DFT results

Formula & Case & Method & Remark & Segregation energy relative to the most stable site in bulk RuAl (negative if bound) [eV] \\
\hline
O occupying an interstitial site at an asymmetric Σ = 75 grain boundary (52.2°, boundary planes (3 $\bar{4}$ 0) and (2 $\bar{1}$1 10)) in CsCl-type RuAl & number 16 of 127 candidate sites, most stable first, ranked by a machine-learned force field, solute areal density 0.75 nm⁻² & r²SCAN & not checked against measurements & -1.01 \\